Compound; Case; Method; Computed lowest direct band-gap energy E_dir [eV]; observed
diamond (C); +0.8% (001) biaxial strain; GW (G0W0@PBE); 7.152; unstrained C (diamond, Fd-3m): smallest direct gap = 7.4 eV (300 K)